Computed values

HISS predicts that interstitial hydrogen in amorphous indium gallium zinc oxide (In:Ga:Zn = 5:1:6) (162-atom supercell, sample 7, E_F at the CBM, referenced to ½H2) (remark: a learned potential made the glass; not checked against measurements) has a ΔE_f of the most stable configuration among the sites, q = +1 of -0.90 eV and an E_form at the most stable site (q = -1, hydride only for q = -1) of 0.37 eV. HSE06 hybrid DFT gives interstitial hydrogen in amorphous InGaZnO4 quenched at 270 K/ps (168-atom supercell, sample 2, E_F at the CBM, referenced to ½H2) (remark: a learned potential made the glass; not checked against measurements) a ΔE_f of the most stable configuration among the sites, q = +1 of -1.16 eV and an E_form at the most stable site (q = -1, hydride only for q = -1) of 0.52 eV. r2SCAN meta-GGA gives H interstitial in amorphous In2O3 (180-atom supercell, sample 3, E_F at the CBM, referenced to ½H2) (remark: a learned potential made the glass; not checked against measurements; the trap may ionise in a larger cell; includes a lasting rearrangement of the glass) a most-stable-site formation energy (charge -1, OH plus two adjacent trapped electrons) of -0.27 eV. HSE06 (relaxed in HSE06) gives oxygen vacancy in amorphous In–Zn–O (In:Zn = 1:5) (150-atom supercell, sample 5, E_F at the CBM, referenced to ½O2) (remark: a learned potential made the glass; not checked against measurements) a ΔE_f of the most stable configuration among the sites, q = +2 of 2.15 eV and a ΔE_f of the most stable configuration among the sites, q = 0 of 2.25 eV. HSE06 hybrid DFT predicts that hydrogen interstitial defect in a-Ga-Zn-O, Ga/Zn = 5/1 (174-atom supercell, sample 2, E_F at the CBM, referenced to ½H2) (remark: a learned potential made the glass; not checked against measurements) has a ΔE_f of the most stable configuration among the sites, q = +1 of -0.01 eV and an E_form at the most stable site (q = -1, hydride only for q = -1) of 0.21 eV. r2SCAN meta-GGA gives an O vacancy in amorphous In-Ga-Zn oxide (In:Ga:Zn = 1:1:2) (162-atom sample no. 2, Fermi level at the conduction band minimum, against ½O2) (remark: a learned potential made the glass; not checked against measurements) a ΔE_f of the most stable configuration among the sites, q = +2 of 1.89 eV and a ΔE_f of the most stable configuration among the sites, q = 0 of 2.79 eV. HSE06 (relaxed in HSE06) predicts that interstitial hydrogen in amorphous indium gallium zinc oxide (In:Ga:Zn = 2:1:1) (171-atom supercell, sample 1, E_F at the CBM, referenced to ½H2) (remark: a learned potential made the glass; not checked against measurements) has a ΔE_f of the most stable configuration among the sites, q = +1 of -1.05 eV and an E_form at the most stable site (q = -1, hydride only for q = -1) of 0.72 eV. r2SCAN meta-GGA gives interstitial hydrogen in amorphous indium gallium zinc oxide (In:Ga:Zn = 4:1:1) (174-atom supercell, sample 5, E_F at the CBM, referenced to ½H2) (remark: a learned potential made the glass; not checked against measurements) an E_form at the most stable site (q = -1, hydride only for q = -1) of 0.63 eV. HSE06 (relaxed in HSE06) predicts that hydrogen interstitial defect in a-Ga-Zn-O, Ga/Zn = 2/1 (168-atom supercell, sample 4, E_F at the CBM, referenced to ½H2) (remark: a learned potential made the glass; not checked against measurements; includes a lasting rearrangement of the glass) has a most-stable-site formation energy (charge -1, OH plus two adjacent trapped electrons) of 0.01 eV. HSE06 (relaxed in HSE06) predicts that hydrogen interstitial defect in a-Ga-Zn-O, Ga/Zn = 1/5 (150-atom supercell, sample 6, E_F at the CBM, referenced to ½H2) (remark: a learned potential made the glass; not checked against measurements; corrected for the glass's own relaxation) has a ΔE_f of the most stable configuration among the sites, q = +1 of -0.95 eV. HISS predicts that oxygen vacancy in amorphous In–Zn–O (In:Zn = 1:1) (162-atom supercell, sample 1, E_F at the CBM, referenced to ½O2) (remark: a learned potential made the glass; not checked against measurements) has a ΔE_f of the most stable configuration among the sites, q = 0 of 2.72 eV. HSE06 (relaxed in HSE06) predicts that V_O defect in amorphous In-Ga-Zn oxide, In/Ga/Zn = 1/3/2 (168-atom supercell, sample 1, E_F at the CBM, referenced to ½O2) (remark: a learned potential made the glass; not checked against measurements; corrected for the glass's own relaxation) has a ΔE_f of the most stable configuration among the sites, q = +2 of 2.64 eV. HISS gives hydrogen interstitial defect in a-Ga-Zn-O, Ga/Zn = 1/1 (162-atom supercell, sample 4, E_F at the CBM, referenced to ½H2) (remark: a learned potential made the glass; not checked against measurements; includes a lasting rearrangement of the glass) a most-stable-site formation energy (charge -1, OH plus two adjacent trapped electrons) of -0.13 eV. HSE06 hybrid DFT predicts that oxygen vacancy in amorphous In–Ga–O (In:Ga = 3:1) (180-atom supercell, sample 3, E_F at the CBM, referenced to ½O2) (remark: a learned potential made the glass; not checked against measurements) has a ΔE_f of the most stable configuration among the sites, q = +2 of 1.65 eV and a ΔE_f of the most stable configuration among the sites, q = 0 of 2.47 eV. HSE06 hybrid DFT gives interstitial H in amorphous In-Ga-Zn oxide (In:Ga:Zn = 1:4:1) (174-atom sample no. 3, Fermi level at the conduction band minimum, against ½H2) (remark: a learned potential made the glass; not checked against measurements; includes a lasting rearrangement of the glass) a most-stable-site formation energy (charge -1, OH plus two adjacent trapped electrons) of -0.05 eV. r2SCAN meta-GGA gives V_O defect in amorphous In-Ga-Zn oxide, In/Ga/Zn = 5/1/3 (168-atom supercell, sample 2, E_F at the CBM, referenced to ½O2) (remark: a learned potential made the glass; not checked against measurements) a ΔE_f of the most stable configuration among the sites, q = +2 of 1.34 eV and a ΔE_f of the most stable configuration among the sites, q = 0 of 2.52 eV.